DFT results

Compound & Space group & Functional & Result \\
\hline
RbCe$_2$S$_6$ & Immm, no. 71 & r²SCAN+rVV10 & number of electrons in occupied 4p states per Rb atom 6.0; E$_F$-referenced center of mass of the occupied Rb 4p partial DOS -11.35 eV; number of electrons in occupied 5d states per Ce atom 2.0; number of electrons in occupied 4f states per Ce atom 1.1; E$_F$-referenced center of mass of the occupied Ce 4f partial DOS -1.02 eV; number of electrons in occupied 3p states per S atom 4.4 \\
TiNiPdIn & F-43m, no. 216 & DFT (r2SCAN) & number of electrons in occupied 3d states per Ti atom 2.8; E$_F$-referenced center of mass of the occupied Ti 3d partial DOS -2.17 eV; number of electrons in occupied 3d states per Ni atom 8.9; E$_F$-referenced center of mass of the occupied Ni 3d partial DOS -1.86 eV; number of electrons in occupied 4d states per Pd atom 9.2; E$_F$-referenced center of mass of the occupied Pd 4d partial DOS -3.87 eV \\
La$_2$Rh$_4$Ge$_3$P & P-4m2, no. 115 & DFT (r2SCAN) & number of electrons in occupied 4s states per Ge atom 1.4; E$_F$-referenced center of mass of the occupied Ge 4s partial DOS -9.19 eV; number of electrons in occupied 4p states per Ge atom 2.7; E$_F$-referenced center of mass of the occupied Ge 4p partial DOS -3.43 eV; number of electrons in occupied 3p states per P atom 3.5; E$_F$-referenced center of mass of the occupied P 3p partial DOS -4.16 eV \\
YZn$_3$As$_3$ & P6$_3$/mmc, no. 194 & DFT (r2SCAN) & number of electrons in occupied 4d states per Y atom 2.0; number of electrons in occupied 3d states per Zn atom 10; Zn 3d-band center vs. VBM (occupied states) -7.61 eV; number of electrons in occupied 4s states per As atom 1.7; As 4s-band center vs. VBM (occupied states) -11.43 eV; number of electrons in occupied 4p states per As atom 4.5 \\